Sr6IrO (space group P-31m, No. 162), uniaxial strain ∥ [0001]: +0.8%
functional: vdW-DF2
volume per atom: 39.8 Å³ per atom

Y2Cr2C3 (space group C2/m, No. 12), -2% (001) biaxial strain
functional: r²SCAN
longest center-to-vertex distance in the C coordination polyhedron: 2.003 Å
out-of-plane strain ε_⊥ for the (001) orientation: 1.712 %

KPb3 (space group R-3m, No. 166)
functional: DFT-LDA
computed bandgap energy: 0.00 eV

C32H34N2O2Se2 (space group P-1, No. 2)
functional: r2SCAN+D3(BJ)
E_f: -0.13 eV per atom

TaPd (space group R-3m, No. 166)
functional: HISS
bulk modulus K: 209 GPa

PtGe3SSe3 (space group Cm)
functional: PET-OMat-S (machine-learned potential)
bulk modulus K: 14 GPa

FeSi2 (space group Cmce)
functional: M08-SO
computed E_g^dir: 3.984 eV
expt.: smallest direct gap 0.85 eV (β)

Ag2CuPO4 (space group P1, No. 1), uniaxial strain ∥ [001]: -1.6%
functional: BEEF-vdW
CBM effective mass: 0.92 m0

Na2Ge2Se5 (space group P2_1/c, No. 14)
functional: vdW-DF-C09
CBM effective mass: 0.27 m0

YZrGe (space group P4/nmm, No. 129)
functional: GGA-PBEsol
remark: without LO-TO splitting
highest phonon wavenumber at q = 0 (without LO–TO splitting): 234 1/cm

Sn4PbHgSe6 (space group C2/m, No. 12)
functional: MACE-MPA-0 (machine-learned potential)
volume per atom: 27.5 Å³ per atom

InGa5AsBi5 (space group P3m1, No. 156), in the unit cell of InGa5AsSb5
functional: HSE
computed bandgap energy: 0.00 eV